DFT (PBEsol) gives La2Cu3O6 (space group Cmmm) a volume of 12.5 Å³/atom.
DFT (r2SCAN) gives a (211)-oriented surface of Ga6 Na4 Pt7 (space group Im-3m, no. 229) a surface energy of 0.95 J/m2.